Calculated properties

gas-phase dissociative electron attachment e⁻ + CuF(vtms) → Cu(vtms)⁻ (as loosely held pieces) + F, vtms: vinyltrimethylsilane
functional: r2SCAN-D4//ωB97X-D3(BJ)
remark: not checked against measurements
minimum energy thermochemically required for the reaction at 0 K: 5.09 eV

the gas-phase dissociative ionization e⁻ + SbO2(OH) → SbO2⁺ + OH + 2 e⁻
functional: r2SCAN-D4//ωB97X-D3(BJ)
remark: not checked against measurements; a ground state's spin is unsure
minimum energy thermochemically required for the reaction at 0 K: 12.75 eV

the gas-phase ion-pair formation e⁻ + CF3SH → CF3⁺ + SH⁻ + e⁻, parent molecule: trifluoromethanethiol
functional: r2SCAN-D4//ωB97X-D3(BJ)
remark: not checked against measurements
minimum energy thermochemically required for the reaction at 0 K: 10.00 eV

dissociative (e,2e) reaction of gas-phase MoF₅ leading to neutral MoF₄ and the F⁺ ion
functional: ωB97M-V//ωB97X-D3(BJ)
remark: not checked against measurements
minimum energy thermochemically required for the reaction at 0 K: 21.38 eV

gas-phase ion-pair dissociation e⁻ + BHCl₂ → BHCl⁺ + Cl⁻ + e⁻
functional: r2SCAN-D4//ωB97X-D3(BJ)
remark: not checked against measurements
minimum energy thermochemically required for the reaction at 0 K: 9.30 eV

electron ionization of gaseous RhF₂(OH) with neutral loss of RhF₂ to leave OH⁺ and 2 free electrons
functional: ωB97M-V//ωB97X-D3(BJ)
remark: not checked against measurements
minimum energy thermochemically required for the reaction at 0 K: 14.79 eV

the gas-phase dissociative electron attachment e⁻ + YH(OEt)2 → YH(OEt) + OEt⁻
functional: B2GP-PLYP-D3(BJ)//ωB97X-D3(BJ)
remark: not checked against measurements
minimum energy thermochemically required for the reaction at 0 K: 3.33 eV

gas-phase dissociative ionization e⁻ + ZnEt(NMe2) → ZnEt⁺ + NMe2 + 2 e⁻
functional: PBE0-D3(BJ)//ωB97X-D3(BJ)
remark: not checked against measurements
minimum energy thermochemically required for the reaction at 0 K: 9.73 eV

gas-phase electron–CoF(CO)₂ collision process yielding the Co(CO)₂⁺ fragment ion, a neutral F atom and 2 free electrons
functional: CCSD(T)//ωB97X-D3(BJ)
remark: not checked against measurements
minimum energy thermochemically required for the reaction at 0 K: 11.64 eV

the gas-phase dissociative electron attachment e⁻ + IrH(PF3) → Ir(PF3) + H⁻
functional: CCSD(T)//ωB97X-D3(BJ)
remark: not checked against measurements; includes a large, rough spin-orbit shift
minimum energy thermochemically required for the reaction at 0 K: 2.11 eV

the gas-phase dissociative electron attachment e⁻ + NbOBr2 → NbOBr + Br⁻
functional: r2SCAN-D4//ωB97X-D3(BJ)
remark: not checked against measurements
minimum energy thermochemically required for the reaction at 0 K: 0.94 eV

gas-phase dissociative ionization e⁻ + AlMe(PH3) → Al(PH3)⁺ + CH3 + 2 e⁻
functional: r2SCAN-D4//ωB97X-D3(BJ)
remark: not checked against measurements
minimum energy thermochemically required for the reaction at 0 K: 8.16 eV

gas-phase DEA process e⁻ + Pt(PF₃) → Pt + PF₃⁻
functional: r2SCAN-D4//ωB97X-D3(BJ)
remark: not checked against measurements; includes a large, rough spin-orbit shift; a ground state's spin is unsure
minimum energy thermochemically required for the reaction at 0 K: 3.40 eV

dissociative attachment of a free electron to CHClI (gas phase, products CHI⁻ and Cl)
functional: ωB97M-V//ωB97X-D3(BJ)
remark: not checked against measurements
minimum energy thermochemically required for the reaction at 0 K: 2.04 eV

dissociative attachment process e + CrCl₃ → Cl⁻ + CrCl₂ in the gas phase
functional: B2GP-PLYP-D3(BJ)//ωB97X-D3(BJ)
remark: not checked against measurements
minimum energy thermochemically required for the reaction at 0 K: -0.64 eV

dissociative (e,2e) reaction of gas-phase MoCl₂(OH) leading to neutral MoCl(OH) and the Cl⁺ ion
functional: ωB97M-V//ωB97X-D3(BJ)
remark: not checked against measurements
minimum energy thermochemically required for the reaction at 0 K: 17.15 eV

dissociative attachment process e + MoF₅(NH₂) → F⁻ + MoF₄(NH₂) in the gas phase
functional: PBE0-D3(BJ)//ωB97X-D3(BJ)
remark: not checked against measurements
minimum energy thermochemically required for the reaction at 0 K: -0.12 eV

the gas-phase dissociative ionization e⁻ + GeMe3(vinyl) → GeMe2(vinyl) + CH3⁺ + 2 e⁻
functional: ωB97M-V//ωB97X-D3(BJ)
remark: not checked against measurements
minimum energy thermochemically required for the reaction at 0 K: 13.12 eV

dissociative (e,2e) reaction of gas-phase GeOBr₂ leading to neutral GeOBr and the Br⁺ ion
functional: ωB97M-V//ωB97X-D3(BJ)
remark: not checked against measurements
minimum energy thermochemically required for the reaction at 0 K: 14.31 eV

gas-phase dissociative ionization e⁻ + NiF(dmap) → NiF⁺ + dmap + 2 e⁻, dmap: 1-dimethylamino-2-propoxo
functional: PBE0-D3(BJ)//ωB97X-D3(BJ)
remark: not checked against measurements
minimum energy thermochemically required for the reaction at 0 K: 13.64 eV

the gas-phase dissociative ionization e⁻ + Rh(hfac)(C2H4)2 → Rh(C2H4)2⁺ + hfac + 2 e⁻, hfac: hexafluoroacetylacetonato
functional: r2SCAN-D4//ωB97X-D3(BJ)
remark: not checked against measurements; a ground state's spin is unsure
minimum energy thermochemically required for the reaction at 0 K: 11.07 eV

gas-phase dissociative ionization e⁻ + GeH2(OMe2) → GeH2⁺ (as loosely held pieces) + Me2O + 2 e⁻
functional: r2SCAN-D4//ωB97X-D3(BJ)
remark: not checked against measurements
minimum energy thermochemically required for the reaction at 0 K: 9.67 eV

gas-phase ion-pair dissociation e⁻ + GeCl₃(NH₂) → GeCl₂(NH₂)⁺ + Cl⁻ + e⁻
functional: r2SCAN-D4//ωB97X-D3(BJ)
remark: not checked against measurements
minimum energy thermochemically required for the reaction at 0 K: 7.98 eV

the gas-phase dissociative electron attachment e⁻ + SiH3(NC4H8) → SiH3⁻ + NC4H8, ligand: pyrrolidino
functional: CCSD(T)//ωB97X-D3(BJ)
remark: not checked against measurements
minimum energy thermochemically required for the reaction at 0 K: 2.42 eV

gas-phase dissociative electron attachment e⁻ + nPrCOOH → CH3CH2CHC(O)OH⁻ + H, parent molecule: butyric acid
functional: PBE0-D3(BJ)//ωB97X-D3(BJ)
remark: not checked against measurements
minimum energy thermochemically required for the reaction at 0 K: 2.32 eV

the gas-phase ion-pair formation e⁻ + ZnH(NMe2) → ZnH⁺ + NMe2⁻ + e⁻
functional: r2SCAN-D4//ωB97X-D3(BJ)
remark: not checked against measurements
minimum energy thermochemically required for the reaction at 0 K: 10.45 eV

the gas-phase dissociative ionization e⁻ + SiHEt3 → SiEt3⁺ + H + 2 e⁻
functional: CCSD(T)//ωB97X-D3(BJ)
remark: not checked against measurements
minimum energy thermochemically required for the reaction at 0 K: 10.05 eV

gas-phase dissociative electron attachment e⁻ + AlMe(NMe2)2 → Al(NMe2)2 + CH3⁻
functional: PBE0-D3(BJ)//ωB97X-D3(BJ)
remark: not checked against measurements
minimum energy thermochemically required for the reaction at 0 K: 3.53 eV

dissociative attachment of a free electron to NbO₂ (gas phase, products NbO⁻ and O)
functional: ωB97M-V//ωB97X-D3(BJ)
remark: not checked against measurements
minimum energy thermochemically required for the reaction at 0 K: 5.21 eV

dissociative attachment process e + SbOF → O⁻ + SbF in the gas phase
functional: ωB97M-V//ωB97X-D3(BJ)
remark: not checked against measurements
minimum energy thermochemically required for the reaction at 0 K: 3.12 eV

the gas-phase ion-pair formation e⁻ + SbH2(SH) → SbH(SH)⁺ + H⁻ + e⁻
functional: B2GP-PLYP-D3(BJ)//ωB97X-D3(BJ)
remark: not checked against measurements
minimum energy thermochemically required for the reaction at 0 K: 9.79 eV

I⁺ + Cd + 2e⁻ channel in the electron ionization of gas-phase CdI
functional: CCSD(T)//ωB97X-D3(BJ)
remark: not checked against measurements
minimum energy thermochemically required for the reaction at 0 K: 11.12 eV